Y3Zn2CdIn6 (space group C2/m), +2% uniaxial strain along [010], other dimensions held / DFT (PBEsol) / lowest zone-center optical phonon frequency (negative if imaginary) 43.30 cm⁻¹